Simulation summary

crystal, symmetry, system, functional, remark, result
Y2CF2, P-3m1, electrons, HSE06 + SOC, -, "S (300 K, doping 1e+18 cm⁻³) -535 μV K⁻¹; S (300 K, doping 1e+19 cm⁻³) -339 μV K⁻¹; S (300 K, doping 1e+20 cm⁻³) -156 μV K⁻¹; S (300 K, doping 1e+21 cm⁻³) -43 μV K⁻¹"
half-Heusler HfCoBi, -, -, r2SCAN, -, "single-axis rms displacement u_rms (Hf, 298 K) 0.065 Å; single-axis rms displacement u_rms (Co, 298 K) 0.066 Å; single-axis rms displacement u_rms (Bi, 298 K) 0.064 Å"
LaYO3, P21/m, electrons, r²SCAN + SOC, -, maximum S²σ/τ at 300 K 3.3 ×10¹⁰ W/(m K² s); maximum S²σ/τ at 600 K 8.9 ×10¹⁰ W/(m K² s); maximum S²σ/τ at 900 K 15 ×10¹⁰ W/(m K² s)
sillenite-type Bi12VO20, -, -, r²SCAN+U, -, avg. on-site spring constant k of Bi 198 N/m; avg. on-site spring constant k of V 713 N/m; avg. on-site spring constant k of O 145 N/m
LiAg3O2, Ibam, -, r2SCAN, -, electron Fröhlich coupling constant 0.759; electron-polaron binding energy E_b 38 meV; electron polaron effective mass 1.3 m0; hole Fröhlich coupling constant 0.594; E_b (hole polaron) 30 meV; hole-polaron mass m_pol 0.70 m0
K1 Nd1 S2, R-3m, T/K = 600, r²SCAN+rVV10, -, cutoff frequency for 50% of the phonon heat transport 65 cm-1; cutoff frequency for 90% of the phonon heat transport 124 cm-1
Sm2MoO6, C2/c, -, r2SCAN, without LO-TO splitting, highest optical phonon frequency at Γ 866 cm-1
Al1 Bi1 Cu2 Se4, I-42m, -, r2SCAN, -, refractive index for light polarized perpendicular to the c axis 3.212; refractive index for light polarized along the c axis 2.924